- In2Ni3Pd in P-6m2, (0001) biaxial strain, ε = -0.5%: GGA-PBE electronic density of states near the Fermi level (within about 0.2 eV) 0.839 states/eV per atom
- TaSiC2 in P63mc, -2.25% uniaxial strain along [1-100], other dimensions held: GGA-PBEsol electronic density of states near the Fermi level (within about 0.2 eV) 0.367 states/eV per atom, energy difference ΔE with respect to the unstrained lattice 7.707 meV atom⁻¹, stress along the uniaxial loading direction (positive for tension) -9.000 GPa
- ZrSnSe2Te2, free-standing 2D crystal, biaxial strain ε_∥ = -1.2%: MS2 (remark: doubtful) electronic density of states near the Fermi level (within about 0.2 eV) 0.159 states/eV per atom
- PbAgN in P63mc: GGA-PBEsol (remark: doubtful) electronic density of states near the Fermi level (within about 0.2 eV) 0.126 states/eV per atom
- SrAu2As2 in P4/nmm: GGA-PBEsol electronic density of states near the Fermi level (within about 0.2 eV) 0.361 states/eV per atom
- Pb2V in P6222: WC electronic density of states near the Fermi level (within about 0.2 eV) 0.821 states/eV per atom, spin polarisation near the Fermi level 14.52 %, largest single-site spin moment (m_max) 1.671 Bohr magnetons
- Hf2Cd in I4/mmm: GGA-PBE electronic density of states near the Fermi level (within about 0.2 eV) 0.644 states/eV per atom, average v_F 3.479 10⁵ m/s, free-carrier plasma energy in the ab plane 3.785 eV, (ρλ)_avg over directions 16.73 10⁻¹⁶ Ω m², resistivity–mean free path product in the basal plane 14.68 10⁻¹⁶ Ω m², product of resistivity and electron mean free path along the c direction 23.22 10⁻¹⁶ Ω m²
- NbTaC2 in P-6m2, (0001)-plane biaxial strain: +1.5%, cell clamped out of plane: GGA-PBE electronic density of states near the Fermi level (within about 0.2 eV) 0.882 states/eV per atom, energy difference ΔE with respect to the unstrained lattice 10.17 meV atom⁻¹, average in-plane stress (tensile positive) 9.088 GPa
- MoAs2 in C2/m, +3.6% shear strain between [001] and [010]: revTPSS electronic density of states near the Fermi level (within about 0.2 eV) 0.342 states/eV per atom
- YPt2InSb in P4/nmm: r²SCAN electronic density of states near the Fermi level (within about 0.2 eV) 0.509 states/eV per atom
- B2 CoAl in Pm-3m, at 6 GPa: revPBE electronic density of states near the Fermi level (within about 0.2 eV) 0.421 states/eV per atom
- TiSi2C2Sn in P3m1: rev-vdW-DF2 electronic density of states near the Fermi level (within about 0.2 eV) 0.441 states/eV per atom, spin polarisation near the Fermi level 29.71 %, largest single-site spin moment (m_max) 0.190 Bohr magnetons
- Sn3In3ZrBa in P4mm: GGA-PBE electronic density of states near the Fermi level (within about 0.2 eV) 0.608 states/eV per atom
- Ni3Co3FeMn in P-4m2: SCAN electronic density of states near the Fermi level (within about 0.2 eV) 0.684 states/eV per atom, spin polarisation near the Fermi level -57.13 %, largest single-site spin moment (m_max) 3.433 Bohr magnetons
- PbNbBa2O6 in Amm2: r²SCAN (remark: doubtful) electronic density of states near the Fermi level (within about 0.2 eV) 0.053 states/eV per atom
- Zn2SbBr in P3m1: PBE+D3(BJ) electronic density of states near the Fermi level (within about 0.2 eV) 0.159 states/eV per atom, average v_F 3.575 10⁵ m/s